Computed values

| crystal | case | functional | remark | result |
|---|---|---|---|---|
| a-InGaZnO4 cooled at a rate of 270 × 10¹² K/s | O atom (neighbours Zn at 1.88 Å (which has 3 O), In at 2.04 Å (3 O), In at 2.08 Å (5 O); 2.81 Å from the defect) at an O vacancy holding one H (charge 0; as H on metal; the missing O was bonded to 1 In, 1 Ga and 2 Zn; nearest metals Ga at 1.9 Å, Zn at 2.4 Å, Zn at 2.5 Å, In at 2.9 Å and Ga at 3.4 Å) | HSE06 on r2SCAN geometries | not checked against measurements; a learned potential made the glass; this form is never the stable one in HSE06 | isotropic ¹⁷O hyperfine coupling -32.6 MHz; principal ¹⁷O hyperfine value (smallest in size) -22.4 MHz; principal ¹⁷O hyperfine value (middle in size) -22.7 MHz; principal ¹⁷O hyperfine value (largest in size) -52.5 MHz |
| otherwise clean Si(001)-2×1, with one Ga atom just under the site | reaction H* + H* → H2(g) (recombinative desorption) at neighbouring atoms of two dimers in one row (Si-H and Si-H), 2.36 nm² cell | transition-state theory on rev-vdW-DF2//r2SCAN+rVV10 | r2SCAN+rVV10 missed its lab check on barriers; a bare dimer is flat rather than buckled in some state | log10 of the rate constant of crossing the barrier in s⁻¹ (400 °C) 0.2; log10 of the rate constant of crossing the barrier in s⁻¹ (600 °C) 3.5; log10 of the rate constant of crossing the barrier in s⁻¹ (800 °C) 5.5; log10 of the rate constant of crossing the barrier in s⁻¹ (1000 °C) 6.9 |
| Σ5 (001) twist grain boundary in diamond-cubic C | - | r2SCAN | - | shortest C-C distance 1.48 Å |
| gaseous TaCl(OH)⁻ | triplet, anion of: chloro(hydroxo)tantalum | ωB97M-V//ωB97X-D3(BJ) | the singlet is spin-contaminated, so the true gap is probably about twice this; a ground state's spin is unsure | electronic energy of the singlet relative to the triplet 0.32 eV |